First-principles data

V₄O₇F₅ [P1], absolute temperature 300 K
functional: r2SCAN+U
lattice thermal conductivity: 3.5 W/(m K)
isotopically pure lattice thermal conductivity: 3.5 W/(m K)
lattice thermal conductivity in 100 nm grains: 3.1 W/(m K)
lattice thermal diffusivity: 1.4 mm²/s
isochoric heat capacity: 2.51 MJ/(m³ K)
heat capacity weighted anharmonic linewidth percent of frequency: 2.7

K₂LiCoH₆ [P3̄m1], absolute temperature 300 K
functional: DFT (r2SCAN)
lattice thermal conductivity (a): 5.3 W/(m K)
lattice thermal conductivity (b): 5.3 W/(m K)
lattice thermal conductivity (c): 12 W/(m K)